Randomly placed Ni atoms on Ti sites in orthorhombic TiSi2 [Fddd] (mean over directions with stationary atoms, defect-to-lattice-site ratio 11.9:100, or 36% of the titanium positions) was studied in r²SCAN + Kubo-Greenwood on PBEsol geometries, where its ρ_0 equals 183 uOhm cm and its residual electrical resistivity normalized by defect concentration equals 15 μΩ cm per % of sites.

An In atom (bonded to 6 O; to 5 O without the defect; 2.79 Å from the defect) at an O vacancy holding two H (charge +2; as one H on metal and a hydroxyl; the missing O was bonded to 2 In and 1 Ga; nearest metals Ga at 1.8 Å, In at 2.3 Å, In at 2.9 Å, In at 3.7 Å and Ga at 3.7 Å) in amorphous In-Ga mixed oxide with a molar In-to-Ga ratio of 1:1 was studied in LAK on r²SCAN geometries (remark: such values missed their lab check, which had only other elements; a learned potential made the glass), where its ¹¹⁵In C_Q equals 318 MHz.

Within optB88-vdW//rev-vdW-DF2, the reaction CH3CH2I* → CH2CH2I* + H* on Mo(110) precovered with 3.6 PF3 per nm² (1.12 nm² cell) (remark: the same calculation in rev-vdW-DF2 missed its lab check on clean surfaces' barriers; the saddle is mainly another motion than the bond's breaking; further bonds break past the saddle) is found to have an activation barrier relative to the adsorbed reactant of 0.30 eV and an E_a of the reverse step, with the products adsorbed apart as the reference of 0.55 eV.

A bismuth–silicon defect pair (Bi_Si–Si_i) in Si (charge 0, spin 1/2, about Cs symmetry, nucleus: Bi with 5 Si at 2.53 to 3.06 Å, part of the defect and with the most spin) was studied in hybrid DFT (HSE06) (remark: the isotropic part lacks core polarization), where its bismuth-209 hyperfine principal value, smallest by magnitude equals 136 MHz, its intermediate-magnitude principal value of the ²⁰⁹Bi hyperfine tensor equals -1210 MHz and its bismuth-209 hyperfine principal value, largest by magnitude equals -1220 MHz.

Within r²SCAN+rVV10, a vacuum-separated HfO2 (001) slab containing 4 cation planes and constructed from the tetragonal structure (space group P42/nmc) (indexing cell: 3.6 × 3.6 × 5.2 Å, in-plane lattice: relaxed, reference area: as cut, surfaces: bare) (remark: not checked against measurements; the film left that phase as it relaxed, and what it became depends on the search) is found to have an ε_max (in-plane principal, vs. bulk, tensile > 0) of 8.62 %.

Within DFT-PBEsol, boron incorporated on the nitrogen sublattice (B_N) in GaN (net charge: -1, unpaired electrons: 1) (remark: from a small supercell, whose images affect the defect strongly) is found to have an on-site spring constant k_min of boron in the most compliant direction of 14.8 eV/Å², an on-site IFC of B (intermediate axis) of 17.3 eV/Å² and a largest eigenvalue of the on-site force-constant matrix of B of 18.8 eV/Å².

Within HISS, scandium incorporated on the magnesium sublattice (Sc_Mg) in MgO (net spin moment: 0 μB for charge +1, 1 μB for charge 0) (remark: such values missed their lab check) is found to have an E_rel (q = +1, from the q = 0 geometry) of 1.37 eV, a Huang–Rhys S of the final charge state +1 after a vertical transition at the geometry of charge state 0 of 17, an effective phonon energy at charge +1, +1/0 configuration coordinate of 78 meV, an E_rel (q = 0, from the q = +1 geometry) of 1.38 eV, a Huang–Rhys S of the final charge state 0 after a vertical transition at the geometry of charge state +1 of 17 and an effective phonon energy at charge 0, +1/0 configuration coordinate of 77 meV.

An N atom (bonded to 2 C and Hf; accepting an H bond from O; one of 3 alike) of intact adsorbed Hf(NMe2)4 on AlN(0001) with 75% OH and 25% H2O on the top-layer Al sites (at a coverage of 1.00/nm²) was studied in HSE06 ΔSCF on r²SCAN+rVV10 geometries (remark: its lab check passed, but had no case like this; the slab has an unscreened polarization field; the surface is metastable, as it has a lower form; the slab's own field lowers the top's lines by roughly 0.55 eV against the substrate's; at best metastable, as a reacted form is lower), where its N 1s core-level binding energy (CLBE, from the surface's pre-adsorption vacuum level, aligned to one measured peak) equals 402.64 eV and its N 1s relative binding energy (substrate line set to zero) equals 0.74 eV.

Gallium incorporated on the boron sublattice (Ga_B) in hexagonal TaB2 [P6/mmm] was studied in RPBE on r²SCAN geometries (remark: not checked against measurements), where its solution energy of Ga relative to bulk Ga and bulk B equals 3.95 eV.

An O atom (bonded to 3 Ga; 3.79 Å from the defect) at an O vacancy with one H 3.5 Å away (charge -1; as H on metal; the missing O was bonded to 2 Ga and 1 Zn; the metals nearest to the vacant site are Ga at 1.3 Å, Ga at 1.8 Å, Zn at 2.1 Å, Ga at 3.2 Å and Ga at 3.5 Å) in amorphous Ga-Zn mixed oxide with a molar Ga-to-Zn ratio of 2:1 was studied in DFT (r2SCAN) (remark: not checked against measurements; a learned potential made the glass; metals trap two of the electrons; without the cell's charged background, about 0.2 eV higher per unit of positive charge; with the core hole its sign may differ), where its O 1s binding energy shift in the initial-state approximation, relative to the O mean in the pristine film equals 0.12 eV and its initial-state contribution to the O 1s binding energy shift, referenced to the same atom with no defect present equals 0.03 eV.

Tin incorporated on the zirconium sublattice (Sn_Zr) in m-ZrO2 (electrically neutral) was studied in PBEsol (partly with r²SCAN force constants) + T-matrix (remark: not checked against measurements; the host's anharmonic force constants fit less well than usual), where its first (lowest) phonon-scattering resonance frequency, from phase shifts, whether sharp or broad equals 8.2 THz.

Within r²SCAN with semicore states, an O atom (bonded to 2 In and 2 Ga at 1.89 to 2.29 Å) in amorphous In-Ga oxide (In:Ga = 1:5) (defect-free, quenched sample 6) (remark: such values missed their lab check; a learned potential made the glass) is found to have a ¹⁷O quadrupole coupling constant (C_Q) of -2.10 MHz.

Within ωB97X-D3(BJ), the reaction of SiBr4 with (CH3)2NNH2 to form SiBr3NHN(CH3)2 and HBr in the gas phase is found to have a molar reaction entropy Δ_rS at T = 298 K and p = 1 bar of -13.9 J/(mol K) and a zero-point energy correction to the reaction enthalpy of -13.5 kJ mol⁻¹.

Within hybrid DFT (HSE06), a nitrogen–vacancy defect pair (N_C–v_C) in 4H-SiC (hexagonal and quasi-cubic C sites, net spin 0 μB at charge +1 and 1 μB at charge 0, metastable configuration at charge 0) (remark: such values missed their lab check) is found to have an E_rel (q = +1, from the q = 0 geometry) of 0.71 eV, a Huang–Rhys S of the final charge state +1 after a vertical transition at the geometry of charge state 0 of 20, an effective phonon energy at charge +1, +1/0 configuration coordinate of 33 meV, an E_rel (q = 0, from the q = +1 geometry) of 0.58 eV, a Huang–Rhys S of the final charge state 0 after a vertical transition at the geometry of charge state +1 of 18 and an effective phonon energy at charge 0, +1/0 configuration coordinate of 29 meV.

Within rev-vdW-DF2, solid Co(C12H12) (C12H12 has SMILES c1c[cH-]c(CCc2ccc[cH-]2)c1) (molecular crystal, space group P-3c1, Z = 18 in the primitive cell) is found to have an average Co-C bond distance of 2.087 Å, a shortest intermolecular C···H distance of 2.64 Å, a nearest C–C distance between neighbouring molecules of 3.47 Å, a nearest H–H distance between neighbouring molecules of 2.34 Å and a shortest intermolecular Co···C distance of 3.97 Å.

a single bismuth adatom on a bare GaAs(110) surface was studied in DFT-PBEsol (remark: the same calculation in r2SCAN+rVV10 missed its lab check on metal adatoms), where its energy of adsorption from the free atom (negative for stable adsorption) equals -2.130 eV.

Within r²SCAN with half a core hole, an O atom (neighbours Ga at 1.90 Å (which has 4 O), Zn at 2.01 Å (4 O), In at 2.08 Å (5 O), Zn at 2.18 Å (5 O)) in amorphous multicomponent oxide with In, Ga and Zn cations in a mole ratio of 5:1:6 (no defects, quench #5, broadening = 1 eV, energy calibrated to expt. ZnO peak) (remark: such values missed their lab check; a learned potential made the glass) is found to have a rising-edge energy at 0.25 Mb in the O K-edge absorption spectrum of 532.00 eV, a centroid energy of the O K-edge absorption spectrum between 528 and 548 eV of 538.70 eV, an O K-edge XANES peak energy (peak 1 of 2) of 535.5 eV and an O K-edge absorption peak energy (2nd of 2 peaks) of 539.9 eV.

Sb substituting for Ni in amorphous Ni50Zr50 (mean across local environments, one per site) was studied in DFT (r2SCAN) (remark: this method missed its lab check; a learned potential made the glass; only 1 site gave a value; sites were chosen for an easy hop of the host's atom), where its vacancy-assisted diffusion activation energy measured from the Ni self-diffusion value (difference of migration barriers, less the binding to the vacancy) equals -0.03 eV.

Within PBE0-D3(BJ)/SMD//B3LYP-D4, the aqueous cleavage of the Si-O bond of Si(SiH3)3-OH (a cluster model of silicon) by F⁻ (3 further explicit waters, etchant at 1 mol/L, associative path) (remark: this method missed its lab check; the change with temperature is unreliable; rough, as its top isn't a saddle) is found to have a log₁₀(k_TST/s⁻¹) per bond (80 °C, [etchant] = 1 M) of -1.7.

Within ωB97M-V/SMD//B3LYP-D4, H3O⁺-mediated Ge–Si bond hydrolysis in GeH(SiH3)2–SiH3 (SiGe cluster model) in aqueous solution (3 additional explicit water molecules, 1 M etchant, direct pathway without adduct formation) (remark: this method missed its lab check; the change with temperature is unreliable; ωB97M-V's barriers for Ge and SiGe are far above those from measured etch rates) is found to have a free energy of activation ΔG_act (80 °C, max. rise from reactants or any prior minimum) of 218.5 kJ mol⁻¹, a log₁₀(k_TST/s⁻¹) per bond (80 °C, [etchant] = 1 M) of -19.4, a free energy of activation ΔG_act (160 °C, max. rise from reactants or any prior minimum) of 232.7 kJ mol⁻¹ and a log₁₀(k_TST/s⁻¹) per bond (160 °C, [etchant] = 1 M) of -15.1.

Within PBE0-D3(BJ) on r²SCAN+rVV10 geometries, the reaction S-S + HCl → S-Cl + H-S of one molecule with one S-S bond in GeS2 in the amorphous state (at one 2.06 Å bond picked for a low product, with the attacked S bonded to 1 S and 1 Ge, and the leaving S to 1 S and 1 Ge at an angle of 114° to the bond) (remark: the same calculation in r2SCAN+rVV10 missed its lab check on reaction energies; a learned potential made the glass) is found to have an energy of the product minus that of the free molecule plus the empty glass of -0.34 eV.

the pre-reaction complex of the gas-phase abstraction Nb(N(CH3)2)5 + CH3 → Nb(CH3NCH2)(N(CH3)2)4 + CH4 (total electron spin 1/2) was studied in PBE0-D3(BJ)//ωB97X-D3(BJ) (remark: not checked against measurements), where its H − H(separated reactants) at 298 K equals -4.3 kJ mol⁻¹.

He trapped at a vacancy of N in Ta2N [P-31m] (the lowest of the inequivalent N sites, He next to 3 Ta) was studied in DFT (r2SCAN), where its shortest He-Ta interatomic distance equals 1.92 Å and its distance from He to the nearest ideal N lattice site (vacant) equals 1.07 Å.

A Zn atom (bonded to 5 O; 3.62 Å from the defect) at an O vacancy holding two H (charge +2; as one H on metal and a hydroxyl; the missing O was bonded to 2 Ga and 2 Zn; nearest metals Zn at 1.5 Å, Ga at 1.9 Å, Zn at 2.2 Å, Ga at 2.3 Å and Ga at 3.3 Å) in amorphous multicomponent oxide with In, Ga and Zn cations in a mole ratio of 1:3:2 was studied in LAK on r²SCAN geometries (remark: such values missed their lab check; a learned potential made the glass), where its ⁶⁷Zn quadrupolar coupling constant C_Q equals -13.3 MHz.

An In atom (bonded to 5 O and 2 H; to 6 O without the defect; 2.31 Å from the defect) at an O vacancy holding two H (charge 0; as two H on metals; the missing O was bonded to 2 In and 2 Ga; nearest metals Ga at 1.8 Å, In at 2.3 Å, Ga at 2.5 Å, In at 2.6 Å and Ga at 3.5 Å) in amorphous In-Ga mixed oxide with a molar In-to-Ga ratio of 3:1 was studied in LAK on r²SCAN geometries (remark: such values missed their lab check, which had only other elements; a learned potential made the glass), where its ¹¹⁵In C_Q equals -225 MHz.

interstitial O near the interface of Al2SiO5 on GaN(0001) (0.0 Å into the amorphous Al2SiO5 from interface 2, the N face, (000-1), of GaN against Al2SiO5, bonded to 1 Al + 3 Ga at charge +2, bonded to 1 Ga + 2 Si at charge -2) was studied in TASK (remark: one site in one model; one charge is only metastable; its depth differs with its charge; the same calculation in HSE06 missed its lab check), where its ε(+1/0) − E_VBM, GaN equals -0.32 eV.

the gas-phase dissociation MnEt(CO)5 → MnEt(CO)4 + CO was studied in r²SCAN-D4//ωB97X-D3(BJ) (remark: not checked against measurements), where its bond cleavage energy at 0 K equals 1.13 eV.

Within DFT (r2SCAN), an O atom (bonded to 1 In and 4 Zn; 2.72 Å from the defect) at an O vacancy (charge 0; the missing O was bonded to 3 Zn; nearest metals Zn at 1.5 Å, Zn at 1.7 Å, Zn at 1.7 Å, Zn at 2.9 Å and Zn at 3.2 Å) in amorphous In-Zn mixed oxide with a molar In-to-Zn ratio of 1:2 (remark: not checked against measurements; a learned potential made the glass; with the core hole its sign may differ) is found to have an O 1s binding energy shift in the initial-state approximation, relative to the O mean in the pristine film of 0.07 eV and an initial-state contribution to the O 1s binding energy shift, referenced to the same atom with no defect present of 0.09 eV.

An O atom (neighbours In at 2.09 Å (which has 6 O), In at 2.10 Å (5 O), In at 2.11 Å (6 O)) in a-InGaZnO4 (cooling rate 3 K/ps) (no defects, quench #8, broadening = 1 eV, energy calibrated to expt. ZnO peak) was studied in r²SCAN with a full core hole (remark: such values missed their lab check; a learned potential made the glass), where its rising-edge energy at 0.25 Mb in the O K-edge absorption spectrum equals 531.51 eV, its centroid energy of the O K-edge absorption spectrum between 528 and 548 eV equals 538.19 eV, its O K-edge XANES peak energy (peak 1 of 3) equals 533.1 eV, its O K-edge absorption peak energy (2nd of 3 peaks) equals 538.6 eV and its O K-edge absorption peak energy (3rd of 3 peaks) equals 544.9 eV.

Nickel incorporated on the silicon sublattice (Ni_Si) in zinc blende SiGe [F-43m] (an ordered alloy, charge -1, spin 1/2, about Cs symmetry, nucleus: Ni with 4 Ge at 2.29 to 2.35 Å, part of the defect and with the most spin) was studied in DD-PBE0 on HSE06 geometries (remark: not the lowest state that a search found; not HSE06's ground state), where its Voronoi spin population of the atom equals 0.478 electrons.

the decomposition of adsorbed AlCp(CH3CH(CH2)CH3)2 to adsorbed AlCp(CH3CH(CH2)CH3) and adsorbed CH3CH(CH2)CH3 on the Al/Ru-terminated (110) surface of RuAl was studied in harmonic transition-state theory on rev-vdW-DF2 (remark: this method missed its lab check on barriers; the barrier may be too low, as DFT didn't follow the whole path), where its log10 of the fraction of gas-phase collisions with the surface that lead to reaction at 300 °C equals 0.0.

A carbon–tantalum defect pair (C_O–Ta_Hf) in ZrHfO4 [Pc] (polar orthorhombic phase, Hf and Zr in alternate (001) planes, charge +3, at a 3-fold site of O, C1 symmetry, local vibrational mode: the only one) was studied in RPBE at r²SCAN's lattice (remark: its lab check passed, but had no case like this), where its ν_harm equals 948 cm-1.